Computed values

1. HfO$_2$($\bar{1}$11) (monoclinic, hydroxylated, 2.3 terminal OH nm⁻² + 2.3 bridging OH nm⁻²), surface Hf atom (bonded to 6 O, and to N of the adsorbate; 1.5 Å below the adsorbate-free surface's top heavy atom) beside the adsorbed product of the step O-H* + O-Hf(NMe2)3* → (O)2Hf(NMe2)2* + HNMe2 (earlier: Hf(NMe2)4 binds at O-H and loses NMe2 as HNMe2), surface coverage 0.76 nm⁻²: HSE06 ΔSCF on r²SCAN+rVV10 geometries (remark: its lab check passed, but had no case like this; its calibration, in a metal, may not carry over; the product may have lower forms; less sure for a transition metal in a compound) core-level Hf 4f7/2 binding energy (from the vacuum level of the adsorbate-free surface, calibrated to one measured line) 21.25 eV
2. reaction Ir(C2H4)2(Cp)* + H* → Ir(C2H4)2* + CpH* on Si-terminated IrSi(011) (axes b < a < c): optB88-vdW//rev-vdW-DF2 (remark: the same calculation in rev-vdW-DF2 missed its lab check; an adsorbed state has a lower form, perhaps behind a barrier; the path may rise further; only an estimate, as no saddle converged) activation barrier from the separately adsorbed reactants 1.09 eV
3. titanium nitride (#225), free-standing [110] NW (diameter 0.98 nm), 24-atom Ti$_{12}$N$_{12}$ repeat unit, axial transport at 300 K: r2SCAN (remark: not checked against measurements; a lower magnetic state may have been missed; magnetic here, unlike the bulk, perhaps spuriously; very sensitive to the Fermi level) ballistic conductance (Fermi level shifted by -0.2 eV) 4.36 G₀, ballistic conductance (Fermi level shifted by -0.1 eV) 4.22 G₀, ballistic conductance (Fermi level shifted by +0.1 eV) 5.99 G₀, ballistic conductance (Fermi level shifted by +0.2 eV) 4.36 G₀
4. tantalum disilicide (#180), Pt-for-Ta substitution (Pt$_{\mathrm{Ta}}$): PBEsol + defect scattering theory (remark: not checked against measurements) residual resistivity in the dilute limit (averaged over directions) 82.7 μΩ cm per at.%
5. Σ = 3 (331)/(5 5 11) asymmetrical tilt boundary about [1$\bar{1}$0] in silicon with the diamond cubic structure: HSE06 (remark: from thin grains and few k-points, so it can be tenths of an eV off; the two grains' band edges are offset, which narrows the gap) computed band gap 0.00 eV
6. the gas-phase reaction BiMe2(iBu) → BiMe2 + iBu: PBE0-D3(BJ) Bi-C distance to the leaving ligand in the reactant 2.273 Å, total Wiberg-Mayer bond order to the leaving ligand 0.92, relaxed force constant of the bond that breaks 169 N/m, Bader charge on the leaving ligand in the reactant -0.29 e, electronic dissociation energy to unrelaxed fragments 248 kJ/mol
7. gas-phase dissociative ionization e⁻ + Ru(dmbd)(CO) → Ru(CO)⁺ + dmbd + 2 e⁻, dmbd: 2,3-dimethylbutadiene: r²SCAN-D4//ωB97X-D3(BJ) (remark: not checked against measurements) thermochemical threshold energy at 0 K 10.55 eV
8. anatase titanium dioxide (#141), N-for-O substitution (N$_{\mathrm{O}}$), ground-state configuration in each charge state: HSE06 (remark: not checked against measurements) relaxation volume (charge -1, Fermi level at the valence band top) 1.7 Å³, relaxation volume (charge -1, Fermi level at the conduction band bottom) 2.0 Å³, slope of the formation energy with tensile biaxial strain in the (001) plane (charge -1, Fermi level at the valence band top) -83 meV/%, slope of the formation energy with tensile strain under uniaxial stress along [100] (charge -1, Fermi level at the valence band top, minimum over orientations) -54 meV/%, slope of the formation energy with tensile strain under uniaxial stress along [100] (charge -1, Fermi level at the valence band top, maximum over orientations) -12 meV/%
9. MnP-type NiSi (Pnma), (110) top surface, current in that plane and perpendicular to [001], single crystal with fully diffuse surfaces: r²SCAN + a Boltzmann size-effect model (remark: not checked against measurements; its bulk resistivity comes from a calculation that missed its lab check) square-wire resistivity at 295 K (5 nm wide) 30.4 μΩ cm, square-wire resistivity at 295 K (10 nm wide) 19.2 μΩ cm, square-wire resistivity at 295 K (20 nm wide) 13.7 μΩ cm
10. gaseous SbI3, name: antimony triiodide: binary-encounter-Bethe (BEB) theory on Hartree-Fock orbitals with an ωB97M-V threshold (remark: not checked against measurements) electron-impact ionization rate coefficient (Maxwellian electrons, kT = 2 eV) 1.1e-15 m³/s, electron-impact ionization rate coefficient (Maxwellian electrons, kT = 3 eV) 7.8e-15 m³/s, electron-impact ionization rate coefficient (Maxwellian electrons, kT = 5 eV) 4.3e-14 m³/s, electron-impact ionization rate coefficient (Maxwellian electrons, kT = 10 eV) 1.8e-13 m³/s
11. interstitial H near the interface of amorphous HfO2 on amorphous Al2O3, 4.5 Å into the amorphous HfO2 from interface 2, bonded to 1 O at charge +1, bonded to 2 Hf at charge -1: HSE06 (remark: one site in one model; the H stays a proton, with its electrons on the stack's own atoms; not converged with the cell's size; this method missed its lab check) effective correlation energy U (charge 0) -2.69 eV
12. oxygen vacancy in amorphous In–Ga–Zn–O (In:Ga:Zn = 1:2:1), E$_F$ = E$_{CBM}$, μ = ½E(O$_2$): DD-PBE0 (remark: a learned potential made the glass; not checked against measurements) standard deviation over samples of the formation energy at the most stable site (charge +2) 0.29 eV, standard deviation over samples of the formation energy at the most stable site (charge 0) 0.14 eV